First-principles data

With mBEEF, we obtain for the (110) surface of MgPtIn in No. 107 (14.7 Å film) (remark: doubtful: it includes the strain energy of another functional's geometry) a surface energy σ of 0.74 J/m2.